DFT results

Task: estimate the r2SCAN result for monoclinic V3CS3 (P2_1/m).
Answer: ΔEf -0.94 eV/atom